bare W(110) vs. amorphous Si3N4 (4.3 nm⁻² NH2, 4.3 nm⁻² NH), initial uptake of HfCl4 after the inhibitor C6H6 (100 Pa; a full layer wherever it stays), precursor at 10 Pa by transition-state theory on rev-vdW-DF2//r2SCAN+rVV10 (no better than guessing on published processes) (remark: this method missed its lab check on sticking probabilities; first steps on ideal surfaces, not a film's selectivity; one patch of a glass that a learned potential made; the limits are for a further step that takes 1 s or no time; the slab has a lower form; this approach missed its lab check on selectivity; uptake on Si3N4 may be too high; uptake on W(110) is rough) → minimum log10 ratio of the uptake rate on W(110) to that on Si3N4 at 150 °C -14.5, minimum log10 ratio of the uptake rate on W(110) to that on Si3N4 at 250 °C -15.2, minimum log10 ratio of the uptake rate on W(110) to that on Si3N4 at 350 °C -15.6, upper bound of log_10(r_W(110)/r_Si3N4), r = uptake rate, at 150 °C -2.6, upper bound of log_10(r_W(110)/r_Si3N4), r = uptake rate, at 250 °C -3.0, upper bound of log_10(r_W(110)/r_Si3N4), r = uptake rate, at 350 °C -3.3
amorphous Ga-Zn oxide (Ga:Zn = 1:5), Zn atom (bonded to 4 O; 3.97 Å from the defect) at an O vacancy holding two H (charge +2; as one H on metal and a hydroxyl; the missing O was bonded to 4 Zn; nearest metals Zn at 2.1 Å, Zn at 2.2 Å, Zn at 2.3 Å, Zn at 2.8 Å and Zn at 3.7 Å) by LAK on r2SCAN geometries (remark: such values missed their lab check; a learned potential made the glass) → ⁶⁷Zn quadrupolar coupling constant C_Q 19.2 MHz
restructured a-Si3N4 with NH2 and NH groups after adsorption of 5.2 HCl molecules per nm², removal of one surface atom as SiCl4(g), 1.16 nm² cell by rev-vdW-DF2//r2SCAN+rVV10 (remark: not checked against measurements; a rebuilt layer, which a real surface needn't reach; an upper bound; one patch of a glass that a learned potential made) → energy cost of removal at the easiest site found, with any ligands abstracted from the surface 4.20 eV
clean (001) surface of C54-type TiSi2, HfCl4 adsorbed on a full inhibitor layer of bis(dimethylamino)dimethylsilane (bound by SiMe2(NMe2)2 → SiC4H12N* + C2H6N*; 1.3 per nm²), less one molecule per cell,, 1.57 nm² cell by r2SCAN+rVV10 (remark: not checked against measurements; includes a rearrangement of the surface; the slab has a lower form) → adsorption energy for molecular (undissociated) adsorption, negative if favourable -3.90 eV
a-Si:H with 10 at.% H (H12Si108 model), reaction Si-Si + HF → Si-F + H-Si of one molecule with one Si-Si bond, lowest found in a search over such bonds by rev-vdW-DF2 on r2SCAN+rVV10 geometries (remark: the same calculation in r2SCAN+rVV10 missed its lab check on reaction energies; a learned potential made the glass; some cells of the glass have a lower form) → overall reaction energy from the free gas molecule and guest-free glass to the product (negative if downhill) -2.05 eV
zinc-blende Si0.5Ge0.5 in F-43m, cubic, C in an interstitial position (C_i), an ordered alloy, charge +1, spin 1/2, about C2v symmetry, nucleus: Si with 4 Ge at 2.38 to 2.40 Å, 6.94 Å from the atom with the most spin, mean of 4 alike by DD-PBE0 on HSE06 geometries (remark: sensitive to the k-mesh) → net unpaired spin inside the atomic Voronoi polyhedron 0.002 electrons
elemental silicon-I, C–Sb defect pair (CSi–SbSi), charge 0, spin 1/2, about C3v symmetry, nucleus: Si with 1 C at 1.94 Å and 3 Si at 2.36 to 2.41 Å, 1.94 Å from the atom with the most spin, mean of 3 alike by PBEsol on HSE06 geometries (remark: the isotropic part lacks core polarization) → isotropic part of the ²⁹Si hyperfine tensor 3.28 MHz, anisotropic ²⁹Si hyperfine constant b (A∥ = a + 2b) -0.51 MHz
AlN, bismuth-on-aluminum substitution, charge +2, no free-carrier scattering, 1e20 defects/cm³, averaged over directions by HSE06 (partly with r2SCAN force constants) + T-matrix and Boltzmann transport (remark: the same calculation in r2SCAN missed its lab check on dopants that give free carriers; the defect's scattering is probably a little low; from a small supercell, whose images affect the defect strongly) → lattice thermal conductivity suppression (1 − κ_L/κ_L,0) at 300 K 69 %, increase in thermal resistivity at 300 K 6.6 m K/kW